Computed values

| Compound | Symmetry | System | Theory | Remark | Energy of substitution [eV] |
|---|---|---|---|---|---|
| Pb2Bi2Te5 | Cm, no. 8 | Sn_Bi center (site 2 of 2), 1-in-8 replacement | PET-MAD-S 1.6 (machine-learned potential) | - | 0.03 |
| WMoS2Se2 | P3m1, no. 156 | Br_S center (next to 3 Mo), 1-in-8 replacement | GGA-PBEsol | doubtful: it includes the strain energy of another functional's geometry | 1.48 |
| In2Al3As5 | Cm | S substituting for As (site 2 of 3), 1 in 15 | PET-MAD-S 1.6 (machine-learned potential) | - | -0.53 |
| InAl3O6 | R3, no. 146 | Zn_In center, 1-in-4 replacement | PET-OMat-S+D3(BJ) (machine-learned potential) | - | 1.11 |